Calculated properties

Ba3Th3Cu6Sb8 (R3); r2SCAN+rVV10; bulk modulus 70 GPa